Calculated properties

r2SCAN predicts that Ba3La4O9 [R3] has a cell volume per atom of 19.8 Å³/atom.
r2SCAN gives L12 CoNi<sub>3</sub> an E<sub>form</sub> of 0.02 eV/atom.